Simulation summary

C2Br6Zn (P21/c), at 2 GPa
functional: r2SCAN+D3(BJ)
me*: 0.93 m0

Rb2PdS2 (Cmc2_1, No. 36)
functional: PET-OMat-S (machine-learned potential)
Voigt–Reuss–Hill shear modulus: 11.19 GPa
E_Hill: 29.90 GPa
Hill-averaged Poisson ratio: 0.336
polycrystalline longitudinal sound velocity: 3.347 km s⁻¹
polycrystalline shear wave velocity: 1.662 km s⁻¹
Debye temperature from elastic wave velocities: 182.9 K

CsY2TlTe4 (P-6m2, No. 187), biaxial ε∥ = +1.2%, (0001) plane
functional: r²SCAN
orientationally averaged effective hole mass (harmonic average): 0.661 m0
energy relative to the unstrained structure: 1.837 meV/atom
half-trace of the in-plane stress tensor (compression negative): 0.671 GPa

ZnMn2CrO6 (R3, No. 146)
functional: SOGGA11
remark: doubtful: the average over energy may be far from the value at the Fermi level itself, and can even change the other way
D(E) averaged from about 0.2 eV below to about 0.2 eV above EF: 0.308 states/eV per atom
spin polarisation of the electronic states near the Fermi level: 76.24 %

BeCdHgSe3 (P3m1), -0.5% biaxial strain in the (0001) plane
functional: HSE
calculated lowest direct band-gap energy E_dir: 1.199 eV
orientationally averaged effective hole mass (harmonic average): 0.270 m0
energy relative to the unstrained structure: 0.406 meV/atom
half-trace of the in-plane stress tensor (compression negative): -0.441 GPa

InSnO3 (P-31m, No. 162)
functional: GGA-PBEsol
formation energy from the elements: -1.48 eV atom⁻¹

Ir3Fe3Pd (Cmcm, No. 63), at 3 GPa
functional: r²SCAN
D(E) averaged from about 0.4 eV below to about 0.4 eV above EF: 0.863 states/eV per atom
highest spin magnetic moment among all atomic sites: 3.147 μB

A15 V3Sb
functional: LDA
remark: doubtful: it includes the strain energy of another functional's geometry
formation energy from the elements: -0.21 eV atom⁻¹

As2SO2 (P1, No. 1)
functional: HSE06+D3
calculated band gap: 3.63 eV

Mn4P2O9 (Pnma, No. 62)
functional: vdW-DF
remark: doubtful: it includes the strain energy of another functional's geometry
formation energy from the elements: -1.93 eV atom⁻¹

MnRh2Ga4 (P4/mmm, No. 123)
functional: GGA-PBEsol
D(E) averaged from about 0.4 eV below to about 0.4 eV above EF: 0.503 states/eV per atom
Voigt–Reuss–Hill shear modulus: 54.17 GPa
E_Hill: 145.2 GPa
elastic stiffness constant C11: 247.3 GPa
elastic stiffness constant C12: 77.54 GPa
elastic stiffness constant C13: 126.4 GPa

Ga2AlPAs2 (P3m1, No. 156)
functional: r2SCAN+D4
calculated lowest direct band-gap energy E_dir: 1.519 eV

Al2H2FBr3 (P3m1, No. 156)
functional: PET-MAD-S 1.6+D3(BJ) (machine-learned potential)
formation energy from the elements: -0.83 eV atom⁻¹

CO2 (R-3m), at 0.5 GPa
functional: mTASK
calculated band gap: 9.93 eV

MgV2O5 (Cmcm, No. 63), under +3.38% shear between [001] and [100]
functional: LAK
net magnetization: 0.25 μ_B/atom

C12H12Cl4N2Pt (P-1, No. 2)
functional: HISS
remark: doubtful
orientationally averaged effective hole mass (harmonic average): 1.796 m0